1. amorphous InGaZnO4 (cooled at 3 K/ps), O atom (neighbours Zn at 1.92 Å (which has 4 O), In at 2.06 Å (6 O), In at 2.16 Å (6 O); 2.36 Å from the defect) at interstitial H (charge 0; as H on metal; nearest metals Zn at 1.7 Å, Ga at 2.1 Å, Ga at 2.6 Å, In at 2.9 Å and In at 3.3 Å): r²SCAN (remark: a learned potential made the glass; the structure isn't a minimum in HSE06; this form is never the stable one in HSE06) oxygen-17 isotropic hyperfine coupling (HFC) -48.0 MHz, principal ¹⁷O hyperfine coupling constant of smallest magnitude -22.0 MHz, intermediate-magnitude ¹⁷O A-tensor principal component -23.0 MHz, ¹⁷O hyperfine principal value (largest in magnitude) -98.0 MHz